At the transition-state theory on HSE06-D3(BJ)//r2SCAN+rVV10 level, the etch step Cl2(g) → Cl (on the site's neighbour Si) + Cl (on the site's own Si), with the surface's Si-Si (the named bond) parted (the first reaction of Cl2 near the Si-Si dimer bond of (*O)(*Si)(*SiCl)SiCl; O inserted in one of its back bonds) on Cl-terminated Si(100)-(2×1) (one Cl per dimer atom) (simulation cell of 1.18 nm²) (remark: r2SCAN+rVV10 missed its lab check on barriers; another bond may react more easily) shows a common logarithm of the rate in s⁻¹ per empty site for crossing the barrier from the gas at 1 Torr and 25 °C of -7.7, a common logarithm of the rate in s⁻¹ per empty site for crossing the barrier from the gas at 1 Torr and 250 °C of -3.3, a common logarithm of the rate in s⁻¹ per empty site for crossing the barrier from the gas at 1 Torr and 600 °C of -0.9, a log10 of the rate constant in s⁻¹ for reaction from the adsorbed state at 25 °C of -1.1 and a log10 of the rate constant in s⁻¹ for reaction from the adsorbed state at 250 °C of 4.4.
At the transition-state theory on RPBE//r2SCAN+rVV10 level, the etch step (*CH2)(*O)2SiF + HF(g) → (*O)2SiF2 + *CH3 (HF breaking the Si-C back bond; CH2 in place of one of the site's O neighbours) on α-cristobalite SiO2(101) with a single-silanol density of 4.9 × 10^14 cm⁻² (surface area of 1.63 nm² per cell) (remark: r2SCAN+rVV10 missed its lab check on barriers) shows a log10 of the pseudo-first-order rate constant in s⁻¹ per free site, from the gas at 1 Torr and 25 °C of -30.0, a log10 of the pseudo-first-order rate constant in s⁻¹ per free site, from the gas at 1 Torr and 250 °C of -16.1, a log10 of the pseudo-first-order rate constant in s⁻¹ per free site, from the gas at 1 Torr and 600 °C of -8.6, a log10 of the rate constant (s⁻¹) from the adsorbed state at 25 °C of -25.9, a log10 of the rate constant (s⁻¹) from the adsorbed state at 250 °C of -9.4 and a log10 of the rate constant (s⁻¹) from the adsorbed state at 600 °C of -0.5.